Simulation summary

r²SCAN run on Fe2Al2SiTe2 (space group C2/m) finished: magnetic moment = 0.00 Bohr magnetons per atom